Computed values

Compound	System	Theory	Remark	ΔBE(O 1s) vs. O bonded to C and Si in TEOS(g) [eV]	Initial-state part of the O 1s shift (relative to O bonded to C and Si in gaseous Si(OEt)4) [eV]	Final-state (screening) part of the O 1s shift (relative to O bonded to C and Si in gaseous Si(OEt)4) [eV]
bare monoclinic ZrO2(-111)	O atom (bonded to C and Si, and to Zr of the surface; one of 3 alike) of intact adsorbed Si(OEt)4, coverage 0.75 per nm²	r²SCAN ΔSCF on r²SCAN+rVV10 geometries	not checked against measurements	0.01	1.58	-1.57